First-principles data

the aqueous conversion of [Ga(C8H4O4)(H2O)4]⁺ (octahedral, singlet, ligand bound by 2 carboxyl O) to [Ga(C8H5O4)(OH)(H2O)3]⁺ (trigonal bipyramidal, singlet, ligand bound by 1 carboxyl O, protonated at carboxyl O) (balanced by liquid water; ligand, in any protonation state: phthalate) was studied in r2SCAN-D4/SMD//B3LYP-D4 with no outer waters (remark: not checked against measurements), where its standard Gibbs energy change at 25 °C equals 8.8 kJ/mol.
A defect pair of a Mg-on-Al substitution and a Mg-on-Al substitution (Mg(Al)–Mg(Al)) in wurtzite AlN (P63mc) (charge +1, spin 3/2, about C1 symmetry, nucleus: Al with 4 N at 1.86 to 1.91 Å, 3.74 Å from the atom with the most spin) was studied in DD-PBE0 on HSE06 geometries, where its quadrupole coupling eQVzz/h of ²⁷Al equals 5.36 MHz and its net spin on the atom (in its Voronoi cell) equals -0.002 electrons.